Task: estimate the HSE06-D3(BJ)//r2SCAN+rVV10 result for the etch step (*Ge)2(*GeH)Ge(OCH3) + HF(g) → (*Ge)2GeF(OCH3) + *GeH2 (HF breaking the Ge-Ge dimer bond) on H-Ge(100) surface (2×1, 1 H on each dimer atom) (1.28 nm² slab model) (remark: not checked against measurements).
Answer: ΔE_ads prior to reaction (< 0 when bound) -0.54 eV and ΔE (separated reactants → product) -0.44 eV

Task: estimate the rev-vdW-DF2//r2SCAN+rVV10 result for the reaction O-SbI2* + H2O → O-SbI(OH)* + HI (co-reactant's ligand exchange; following O-H* + SbI3 → O-SbI2* + HI; the grafted Sb is bonded to one O of the surface) on α-cristobalite SiO2(101) with 4.9 single silanols per nm² (1.63 nm² cell) (remark: not checked against measurements).
Answer: adsorption energy of the reactant before it reacts (negative values mean binding) -0.69 eV, energy change on going from the separated reactants to the separated products 0.61 eV, reaction energy to the adsorbed product state, referenced to the separated reactants, before desorption 0.33 eV and desorption energy of the volatile product 0.28 eV

Task: estimate the r2SCAN+rVV10 result for the etch step (*N)2(*NH)SiH + HF(g) → (*N)2(*NH)SiF + H2(g) (HF replacing H) on β-Si₃N₄(0001) at 6.0 Si-H/nm² plus 6.0 NH/nm² (1.50 nm² slab model) (remark: not checked against measurements).
Answer: ΔE_ads prior to reaction (< 0 when bound) -0.52 eV, ΣE(isolated products) − ΣE(isolated reactants) -1.62 eV, E(adsorbed products) − E(separated reactants) -1.69 eV and E_des of the gaseous product 0.06 eV

Task: estimate the r2SCAN+rVV10 result for the etch step (*Si)2(*SiH)Si• + CH2F2(g) → (*Si)2(*SiH)SiF + CH2F(g) (the dangling bond taking F from CH2F2) on H-Si(100) surface (2×1, 1 H on each dimer atom) (1.18 nm² slab model) (remark: not checked against measurements).
Answer: ΔE_ads prior to reaction (< 0 when bound) -0.20 eV, ΣE(isolated products) − ΣE(isolated reactants) -0.67 eV, E(adsorbed products) − E(separated reactants) -0.90 eV and E_des of the gaseous product 0.23 eV